First-principles data

Measurements on unstrained YN (Fm-3m) find a band gap of 1.5 eV. Calculations on rock-salt YN [Fm-3m] (-3% uniaxial strain parallel to [110]) with DFT (LDA) yield a calculated band gap E_g of 0.0 eV.